1. Pnma TiSi(001) on Pnma SrZnO2(100): r2SCAN+rVV10 minimum interfacial distance 1.80 Å, dipole potential step across the interface 2.13 eV
2. PdSe(110) deposited on TmN(100): r2SCAN+rVV10 with HSE06 band edges (remark: 4f levels left out) valence band offset (PdSe relative to TmN) -0.393 eV, conduction band offset (PdSe relative to TmN) -0.420 eV
3. Fm-3m Al(100) on Pnma GeS(100): r2SCAN+rVV10 (remark: this method failed a lab check: work of separation) W_sep 0.577 J m⁻²
4. InGaP2(110)–Ti2AlC interface: r2SCAN with HSE06 band edges (remark: this method failed a lab check: a barrier's change between two contacts on one III–V crystal; this method failed a lab check: a barrier's change between two nitrides or other such compounds on Si or Ge) Ec − EF at the interface 0.703 eV, EF − Ev at the interface 1.03 eV
5. La2O2Se(01-11)/monoclinic BiVO4(11-1) interface: r2SCAN+rVV10 W_sep 0.612 J m⁻², minimum interfacial distance 2.12 Å, dipole potential step across the interface 0.0112 eV
6. CaSc2O4(001) deposited on MnF2(100): r2SCAN+rVV10 with HSE06 band edges valence band offset (CaSc2O4 relative to MnF2) -0.162 eV, conduction band offset (CaSc2O4 relative to MnF2) 0.217 eV
7. Na2PtO2(010)/trigonal Si3N4(10-10) interface, lattice match 2: r2SCAN+rVV10 W_sep 2.13 J m⁻², minimum interfacial distance 1.64 Å, dipole potential step across the interface -2.06 eV
8. Fm-3m ZrO2(110) on Cmcm DyCl3(001): r2SCAN+rVV10 W_sep 0.392 J m⁻², minimum interfacial distance 2.76 Å, dipole potential step across the interface 0.280 eV
9. K(100)/GdTaO4(001) interface: r2SCAN+rVV10 (remark: this method failed a lab check: work of separation) W_sep 0.417 J m⁻²
10. YRh2(100)/Zr(10-10) interface: r2SCAN+rVV10 W_sep 4.31 J m⁻², minimum interfacial distance 2.49 Å, contact potential difference (CPD) 0.501 eV
11. Ca4As2O(001) deposited on InP(110): r2SCAN+rVV10 with HSE06 band edges valence band offset (Ca4As2O relative to InP) 0.307 eV, conduction band offset (Ca4As2O relative to InP) 0.784 eV
12. KHgF3(100)/SnTe(100) interface, lattice match 2: r2SCAN+rVV10 W_sep 1.20 J m⁻², minimum interfacial distance 2.05 Å, dipole potential step across the interface 0.125 eV